CoIrSb2P2 in #7 by SCAN (remark: doubtful: it includes the strain energy of another functional's geometry) -> mixing enthalpy with respect to P21/c IrSbP and P21/c CoSbP 14.60 meV per atom